Computed values

A neutral S self-interstitial in monoclinic LaScNiS<sub>3</sub> (P2<sub>1</sub>/m) (cell size N<sub>atoms</sub> = 24) was studied in r²SCAN, where its largest shift of a host atom equals 0.615 Å.